Formula  System  Theory  Remark  Maximum recoil energy of any Ti target atom [eV]  Maximum recoil energy of any N target atom [eV]
pristine (100) facet of TiN  one impact of a neutral 5 eV F atom, normal incidence, impact line 1.08 Å from a top N atom and 1.12 Å from a Ti atom 0.2 Å below the top, slab at 0 K  r2SCAN molecular dynamics  the total energy wasn't well conserved; one trajectory, not a mean  2.63  1.61